Computed values

Compound, Space group, Theory, Density of states at the Fermi level [per eV per atom]
RhCoAc₂O₆, P2₁/c, r2SCAN+U, 0.18